Simulation summary

TiNi2Al (I4/mmm) by PBEsol -> electronic density of states near the Fermi level (within about 0.4 eV) 0.771 states/eV per atom
monoclinic AlY2N (C2/m, No. 12) by HSE06 -> electronic density of states near the Fermi level (within about 0.4 eV) 0.377 states/eV per atom